Computed values

## SnGe3Si6 (I-4m2), -3% uniaxial strain along [110], other dimensions held
r2SCAN results
⟨d_NN⟩: 2.387 Å
d_min(Sn–first shell): 2.528 Å
longest Sn–X distance (X = first-shell neighbor): 2.528 Å

## HfIn (P21/m), on the lattice of NbIn
r2SCAN results
⟨d_NN⟩: 2.891 Å
avg. NN distance at the Hf site (12 neighbors): 3.040 Å

## 3R-MoSe₂ (R3m, #160), -3% uniaxial strain along [11-20], other dimensions held
HSE06+D3 results
⟨d_NN⟩: 2.489 Å
d_min(Se–first shell): 2.489 Å
longest Se–X distance (X = first-shell neighbor): 2.509 Å

## HfMoGe (Pnma), +1.5% uniaxial strain along [010], other dimensions held
r2SCAN results
⟨d_NN⟩: 2.640 Å
d_min(Hf–first shell): 2.770 Å
longest Hf–X distance (X = first-shell neighbor): 3.152 Å

## Co₃ZrB (Pm3̄m, #221), on the lattice of ZrRh3B
r2SCAN results
⟨d_NN⟩: 2.225 Å
avg. NN distance at the Co site (2 neighbors): 2.055 Å

## Pd₂ScY (Fm3̄m, #225), on the lattice of YScCu2
r2SCAN results
⟨d_NN⟩: 2.907 Å
avg. NN distance at the Pd site (8 neighbors): 2.907 Å

## SnGeSi (P3̄m1, #164), +5.4% shear strain between [11-20] and [1-100]
r2SCAN results
⟨d_NN⟩: 2.459 Å
d_min(Ge–first shell): 2.399 Å
longest Ge–X distance (X = first-shell neighbor): 2.610 Å

## Sc₄Sb₃S (Cmmm, #65), on the lattice of Sc4As3S
r2SCAN results
⟨d_NN⟩: 2.654 Å
avg. NN distance at the Sb site (6 neighbors): 2.743 Å